N adlayer on the Ru(0001) surface (cell cross-section 1.02 nm^2) was studied in RPBE//rev-vdW-DF2, where its mean formation energy per adsorbate (1.0 per nm², against N2(g)) equals -0.75 eV, its mean formation energy per adsorbate (3.9 per nm², against N2(g)) equals -0.61 eV, its mean formation energy per adsorbate (5.9 per nm², against N2(g)) equals -0.39 eV, its mean formation energy per adsorbate (7.9 per nm², against N2(g)) equals -0.20 eV, its mean formation energy per adsorbate (9.8 per nm², against N2(g)) equals 0.03 eV and its mean formation energy per adsorbate (11.8 per nm², against N2(g)) equals 0.22 eV.
Within r²SCAN+rVV10//rev-vdW-DF2, an adlayer of iPr-amd on Co/Si-terminated CoSi2(110) (1.62 nm² cell, iPr-amd: N,N'-diisopropylacetamidinate) (remark: not checked against measurements; a forced packing, past saturation) is found to have a mean formation energy per adsorbate (2.5 per nm², against CH4(g), NH3(g) and H2(g)) of 7.00 eV.
the CH3CH(CH3)O adsorbate layer on the Si termination of C49-TiSi2(021) (axis convention a < c < b) (cell cross-section 1.36 nm^2) was studied in rev-vdW-DF2 (remark: not checked against measurements), where its mean formation energy per adsorbate (5.2 per nm², against CH4(g), H2O(g) and H2(g)) equals 1.08 eV and its mean formation energy per adsorbate (5.9 per nm², against CH4(g), H2O(g) and H2(g)) equals 1.30 eV.
Within optB88-vdW//rev-vdW-DF2, an overlayer of NH2 species on the NiSi(010) slab terminated by both Ni and Si atoms (bulk axes b < a < c) (cell cross-section 1.16 nm^2) (remark: not checked against measurements; the surface itself rearranges; at best metastable in rev-vdW-DF2; the program warned about an electronic state; may be far too high, as forms that rebuild the surface were set aside) is found to have a mean formation energy per adsorbate (13.9 per nm², against NH3(g) and H2(g)) of -0.22 eV.
an adlayer of atomic N on Mo(111) (1.2 nm² cell) was studied in rev-vdW-DF2 (remark: the surface itself rearranges), where its mean formation energy per adsorbate (8.3 per nm², against N2(g)) equals -1.50 eV, its mean formation energy per adsorbate (11.6 per nm², against N2(g)) equals -1.34 eV, its mean formation energy per adsorbate (14.1 per nm², against N2(g)) equals -1.21 eV, its mean formation energy per adsorbate (17.5 per nm², against N2(g)) equals -0.95 eV, its mean formation energy per adsorbate (19.1 per nm², against N2(g)) equals -0.85 eV and its mean formation energy per adsorbate (20.0 per nm², against N2(g)) equals -0.81 eV.
Within rev-vdW-DF2, an adlayer of Cp on Si-terminated tetragonal MoSi2(112) (cell cross-section 1.65 nm^2) (remark: not checked against measurements; the surface itself rearranges) is found to have a mean formation energy per adsorbate (5.4 per nm², against CH4(g) and H2(g)) of 5.81 eV.
SiH3 adlayer on the Ni(111) surface (cell cross-section 0.85 nm^2) was studied in rev-vdW-DF2 (remark: not checked against measurements), where its mean formation energy per adsorbate (1.2 per nm², against SiH4(g) and H2(g)) equals -1.68 eV, its mean formation energy per adsorbate (2.4 per nm², against SiH4(g) and H2(g)) equals -1.67 eV, its mean formation energy per adsorbate (3.5 per nm², against SiH4(g) and H2(g)) equals -1.61 eV and its mean formation energy per adsorbate (4.7 per nm², against SiH4(g) and H2(g)) equals -1.47 eV.
Within rev-vdW-DF2, an adlayer of atomic Al on Ir(211) (1.09 nm² cell) (remark: not checked against measurements) is found to have a mean formation energy per adsorbate (16.4 per nm², against Al(s)) of -1.12 eV.